Formula & Symmetry & Functional & Remark & Result \\
\hline
Nb$_{8}$Li$_{3}$Na$_{5}$O$_{24}$ & R3 & r2SCAN & - & low-frequency dielectric constant 35.8 \\
Li2Si5O11 & C2 & r²SCAN+rVV10 & - & frequency of the softest optical mode at the Brillouin-zone center 67 cm^-1; highest optical phonon frequency for q → 0 including the nonanalytic term 1258 cm^-1 \\
PbCsF$_{3}$ & R3m & r²SCAN+rVV10 & without LO-TO splitting & highest Γ-point phonon frequency 216 cm^-1 \\
MoI$_{2}$F$_{6}$ & Fmm2 & r2SCAN & - & solar absorptance of a flat surface 70 %; localised surface plasmon Q factor (−ε$_{1}$/ε$_{2}$) for 633 nm light 0.00; reflectance at 633 nm 15 %; polarization-dependent reflectance difference (633 nm) 28 points \\